{"compound": "BeO", "space_group": "Pnma, No. 62", "system": "compare: structure", "method": "DFT (PBEsol)", "E_g (PBEsol) [eV]": 7.02, "measured": "BeO (P63mc): band gap = 10.4 eV"}